First-principles data

Formula & System & Functional & Remark & Result \\
\hline
extra Cu atom in phosphosilicate glass with one P to eight Si & charge +1, Fermi level at mid-gap, mean over cells' lowest sites & HSE06 on r2SCAN geometries & not checked against measurements; the glass is a bond-switching model & solution energy with a gas-phase Cu atom as reference -2.17 eV \\
wurtzite AlN co-doped with Mg (16.7% of cation sites) and Ti (16.7% of cation sites) & (0001) film at +3% biaxial strain, one quasi-random Al32Mg8Ti8N48 cell, single domain & DFT-r2SCAN & not checked against measurements & elastic constant C11 294 GPa; elastic constant C12 110 GPa; elastic constant C13 116 GPa; elastic constant C33 161 GPa; elastic constant C44 118 GPa \\